Computed values

cubic Zn3MgSe4 in P-43m, No. 215, selenium-site boron, an ordered alloy; DD-RSH-CAM (remark: this charge state isn't settled); nearest-neighbor B-Se distance (charge state +5): 1.96 Å; off-center displacement of B (charge state +5): 3.02 Å; nearest-neighbor B-Se distance (charge state +4): 2.05 Å; off-center displacement of B (charge state +4): 2.61 Å; nearest-neighbor B-Se distance (charge state +3): 1.99 Å; off-center displacement of B (charge state +3): 2.44 Å